PaOs3B (P63/mmc) was studied in r²SCAN+rVV10, where its magnetic moment equals 0.0 Bohr magnetons per atom. Hf4Zr2Mo2ON (I4/mmm) was studied in r²SCAN, where its magnetic moment equals 0.0 Bohr magnetons per atom. Within r²SCAN, orthorhombic PtNi2Ta (Pmn21) is found to have a magnetic moment of 0.0 Bohr magnetons per atom. tetragonal Zn2Ni4CoSi8 (I-4m2) was studied in r²SCAN, where its magnetic moment equals 0.0 Bohr magnetons per atom. Within r²SCAN, cubic Ga12HgK4Sb4P6 (I-43m) is found to have a magnetic moment of 0.0 Bohr magnetons per atom. trigonal Pd25Ge9 (P-3) was studied in r²SCAN, where its magnetic moment equals 0.0 Bohr magnetons per atom. rhombohedral SrBeSiO7B2 (R3) was studied in r²SCAN, where its magnetic moment equals 0.0 Bohr magnetons per atom. orthorhombic FeAsO4 (iron(III) arsenate) (Pbcn) was studied in r²SCAN+U, where its magnetic moment equals 0.0 Bohr magnetons per atom.